Crystal	Symmetry	Theory	Calculated bandgap energy [eV]
CdZn4S4Te	No. 160	AM05	0.4